Calculated properties

We ran r2SCAN meta-GGA on Nb5Rh (Cmmm) and found that its ρ × λ (worst axis) is 9.28 ×10⁻¹⁶ Ω m².
When Hf2Fe2CoIrAl2 (P-4m2) is calculated with r2SCAN meta-GGA, the Ir 5d orbital occupancy per atom is 8.0, the DOS-weighted average of E − E_VBM over occupied Ir 5d states is -3.54 eV, the Al 3p orbital occupancy per atom is 2.4 and the DOS-weighted average of E − E_VBM over occupied Al 3p states is -3.43 eV.
When SrZr2Se4 (Cmcm) is calculated with r2SCAN+rVV10, the average interband ε₂ between 800 and 2500 nm is 8.5.
When La3YSe4 (Cmmm) is calculated with r2SCAN+rVV10, the dip position in the reflection spectrum is 400 nm and the reflectivity at the dip is 7 %.
We ran r2SCAN meta-GGA on CaPdBN (P4/nmm) and found that its Vzz(Ca) is -1.94 ×10²¹ V/m², its η of the EFG at Ca is 0.00, its absolute value of the nuclear quadrupole coupling constant of calcium is 1.91 MHz, its frequency of the uppermost Ca NQR line is 0.409 MHz, its Vzz(B) is -2.78 ×10²¹ V/m² and its η of the EFG at B is 0.00.
When CrNi3Pd4 (C2/m) is calculated with r2SCAN meta-GGA, the Cr 3d orbital occupancy per atom is 4.8, the DOS-weighted average of E − EF over occupied Cr 3d states is -2.15 eV, the Ni 3d orbital occupancy per atom is 8.7, the DOS-weighted average of E − EF over occupied Ni 3d states is -1.90 eV, the Pd 4d orbital occupancy per atom is 9.3 and the DOS-weighted average of E − EF over occupied Pd 4d states is -3.27 eV.
We ran r2SCAN meta-GGA on Sc5GaSn3 (P6_3/mcm) and found that its maximum integrated spin magnetization within an atomic sphere is 0.20 Bohr magnetons.
When LiPb2Br4Cl (C2/m) is calculated with r2SCAN+rVV10, the mean atomic volume is 26.6 Å³ per atom.
We ran r2SCAN meta-GGA on MnGa2Se2S2 (C2) and found that its mean atomic volume is 23.5 Å³ per atom.
We ran r2SCAN meta-GGA on TiV6Mo3 (P2_1/m) and found that its ρ × λ (worst axis) is 13.7 ×10⁻¹⁶ Ω m².
We ran r2SCAN+rVV10 on InIrSe3 (R-3) and found that its energy offset between the first and second valence bands is 0.22 eV.
When rock-salt gadolinium monophosphide is calculated with r2SCAN meta-GGA, the interband ε2 at 0.5 eV is 0.92, the interband ε2 at 0.75 eV is 8.3, the interband ε2 at 1 eV is 11, the interband ε2 at 1.25 eV is 11, the interband ε2 at 1.5 eV is 11 and the interband ε2 at 2 eV is 10.
When LiLa2FeO6 (R-3) is calculated with r2SCAN+U, the valence-band hole effective mass within the ab plane is 4.9 m0 and the c-axis hole effective mass is 1.3 m0.
We ran r2SCAN meta-GGA on Ta5Mn4Pd (P4/mmm) and found that its average net Bader charge per Ta atom is 0.78 e, its average net Bader charge per Mn atom is -0.72 e and its average net Bader charge per Pd atom is -1.02 e.
We ran r2SCAN meta-GGA on Cu8Ga2Si (C2/m) and found that its Cu 3d orbital occupancy per atom is 9.7, its DOS-weighted average of E − EF over occupied Cu 3d states is -3.58 eV, its Ga 4s orbital occupancy per atom is 1.3, its DOS-weighted average of E − EF over occupied Ga 4s states is -7.34 eV, its Ga 4p orbital occupancy per atom is 2.8 and its DOS-weighted average of E − EF over occupied Ga 4p states is -4.33 eV.
When Fe3C-type Pt3Si is calculated with r2SCAN meta-GGA, the Vzz(Si) is -2.08 ×10²¹ V/m² and the η of the EFG at Si is 0.90.